Computed values

- Fe₃V₂ (space group I4/mmm): DFT-r2SCAN interband ε2 (0.5 eV) 42, interband ε2 (0.75 eV) 39, interband ε2 (1 eV) 38, interband ε2 (1.25 eV) 31, interband ε2 (1.5 eV) 24, interband ε2 (2 eV) 19
- Cu₄Ga₄Mg₃ (space group Immm): DFT-r2SCAN interband ε2 (0.5 eV) 65, interband ε2 (0.75 eV) 44, interband ε2 (1 eV) 49, interband ε2 (1.25 eV) 52, interband ε2 (1.5 eV) 47, interband ε2 (2 eV) 21